r2SCAN gives N replacing O near the interface of an amorphous Al2O3 layer on amorphous InGa3Zn2O8 (at a depth of 1.8 Å in amorphous Al2O3 from interface 1, with 2 Al and 1 Ga nearest neighbors) (remark: one site in one model; a metastable level in HSE06; the glass itself may hold the carrier; includes a wider rearrangement of the stack; the same calculation in HSE06 missed its lab check) a transition level above valence band of amorphous InGa3Zn2O8 (+2/0) of 0.87 eV.

HSE06 on r²SCAN+rVV10 geometries gives tetragonal (P42/nmc) HfO2 with Pr on 12.5% of the cation sites and compensating vacancies on 3.12% of the O sites (stress-free, one quasi-random Hf28Pr4O62 cell) (remark: not checked against measurements; the polar phase is strongly distorted; the tetragonal cell is distorted, and is tetragonal only on average; 4f levels left out) a highest filled level relative to the polar Pca21 phase's (aligned at the anions) of -0.10 eV and a lowest empty level relative to the polar Pca21 phase's (aligned at the anions) of 0.10 eV.